DFT results

Crystal; Space group; Case; Functional; Result
Au2CuZr6; C2/m; shear strain of +1.2% between the [010] and [100] directions; SevenNet-0 (machine-learned potential); "energy difference ΔE with respect to the unstrained lattice 0.207 meV atom⁻¹; shear stress τ 0.263 GPa"
NbTe4W; P-6m2; +1% equibiaxial strain in (0001); PBEsol; DOS near E_F (about ±0.2 eV) 0.558 states/eV per atom
MnPTe3; C2/m; -; rev-vdW-DF2; "a-axis lattice constant 7.318 Å; lattice parameter b 11.16 Å; lattice constant c 6.854 Å; ρ_calc 5.942 g cm⁻³; mean nearest-neighbour distance 2.493 Å; angle between the a and c axes of the conventional cell 110.6 deg"
PPt2SnY; P4/nmm; -; LDA; computed VBM–CBM gap 0.0 eV